Computed values

| formula | case | functional | remark | molybdenum–oxygen bond length [Å] | smallest bonded Mo–Mo distance [Å] | largest bonded Mo–Mo distance [Å] | molybdenum–oxygen bond distance to the adsorbate [Å] | molybdenum–carbon bond distance to the adsorbate [Å] |
|---|---|---|---|---|---|---|---|---|
| Mo(110) slab with a p(2×1) array of O adatoms in threefold-coordinated hollows (½ monolayer) | surface Mo atom (bonded to O and 10 Mo, and to O and C of the adsorbate; 1.1 Å below the adsorbate-free surface's top heavy atom) beside intact adsorbed W(CO)6, coverage = 0.89/nm2 | r2SCAN+rVV10 | at best metastable, as a reacted form is lower | 2.07 | 2.60 | 3.17 | 2.17 | 2.47 |